MACE-MPA-0 (machine-learned potential) predicts that Hf2FeCo4Ni2 in C2 has an E_form of -0.30 eV atom⁻¹.
OFR2 predicts that Ni3Pd3InSn in Pm (remark: doubtful: it includes the strain energy of another functional's geometry) has an E_form of -0.25 eV atom⁻¹.
HSE06 gives ScNbGe in I4/mmm (remark: doubtful: it includes the strain energy of another functional's geometry) an E_form of -0.73 eV atom⁻¹.
r2SCAN+rVV10 gives Pt3Ni4Al7 in P4/mmm an E_form of -0.79 eV atom⁻¹.
HSE06 predicts that Hf2FeIr2CuGa2 in P-4m2 has an E_form of -0.58 eV atom⁻¹.
PBEsol gives Fe3Co2Ni in P3m1 (remark: not the ground state) an E_form of 0.07 eV atom⁻¹.
PET-OMat-S (machine-learned potential) predicts that TiVS2 in P-31m has an E_form of -1.16 eV atom⁻¹.
Experiment gives CuGaTe2 (I-42d) a formation enthalpy of -168.2 kJ/mol. PBEsol gives chalcopyrite CuGaTe2 in I-42d an E_form of -0.24 eV atom⁻¹.
r²SCAN predicts that Sn6B3O9Br2Cl in R3 has an E_form of -1.75 eV atom⁻¹.
PBEsol gives Sc6GeTe2S3 in C2 an E_form of -1.51 eV atom⁻¹.
r²SCAN predicts that Sn5SSe4 in C2/m has an E_form of -0.40 eV atom⁻¹.
PET-MAD-S 1.6 (machine-learned potential) predicts that TaNbVW9 in Imm2 has an E_form of -0.06 eV atom⁻¹.
r2SCAN+D3(BJ)-ATM gives Hf6CuTe2 in P-62m an E_form of -0.44 eV atom⁻¹.
HSE06 gives WTi2IrO8 in Cmm2 an E_form of -2.28 eV atom⁻¹.
MS0 predicts that MgTiTa in P4/nmm (remark: doubtful: it includes the strain energy of another functional's geometry) has an E_form of 0.07 eV atom⁻¹.
PBEsol gives CdSn3Te4 in Pm-3m an E_form of -0.29 eV atom⁻¹.
WC gives LaRhCoAs2 in P4/nmm (remark: doubtful: it includes the strain energy of another functional's geometry) an E_form of -0.93 eV atom⁻¹.
r²SCAN gives Ag6CuPt7 in Amm2 an E_form of -0.04 eV atom⁻¹.
HSE06 predicts that Ba3SrCu2As2O2 in Pm has an E_form of -1.50 eV atom⁻¹.
HSE06 predicts that Co3Ni in I4/mmm (remark: doubtful: it includes the strain energy of another functional's geometry) has an E_form of -0.11 eV atom⁻¹.
PBEsol predicts that RbK4F5 in C2/m has an E_form of -2.70 eV atom⁻¹.
HSE06 gives Ba4PtP in C2/c (remark: doubtful: it includes the strain energy of another functional's geometry) an E_form of -0.77 eV atom⁻¹.
optPBE-vdW gives Cd3ZnSTe3 in R3m (remark: doubtful: it includes the strain energy of another functional's geometry) an E_form of -0.48 eV atom⁻¹.
r2SCAN+SOC gives Ag3Ga2 in R-3 (remark: doubtful: it includes the strain energy of another functional's geometry) an E_form of 0.07 eV atom⁻¹.
SevenNet-l3i5 (machine-learned potential) gives KTlCl2 in R3m an E_form of -1.52 eV atom⁻¹.
LDA predicts that Zr2CoGa in P21/m (remark: doubtful: it includes the strain energy of another functional's geometry) has an E_form of -0.50 eV atom⁻¹.
MACE-MPA-0 (machine-learned potential) gives Zr4TiMn7V4 in I4mm an E_form of -0.07 eV atom⁻¹.
r²SCAN gives Ca2Pd3 in P4/mbm an E_form of -0.63 eV atom⁻¹.
r²SCAN predicts that Y7ScO12 in Pm has an E_form of -3.75 eV atom⁻¹.
PBEsol predicts that Cs4BeP2 in R-3m has an E_form of -0.37 eV atom⁻¹.
HSE06 predicts that Ir2Al8Ge in C2/m (remark: doubtful: it includes the strain energy of another functional's geometry) has an E_form of -0.56 eV atom⁻¹.
rVV10 gives MoBr2Cl2 in C2/m an E_form of -0.98 eV atom⁻¹.